First-principles data

At the r²SCAN level, Ag substituting for Pt (site 2 of 2) in La3IrPt2 in C2/m (1 in 12) (remark: doubtful) shows a ΔE_sub of 2.24 eV.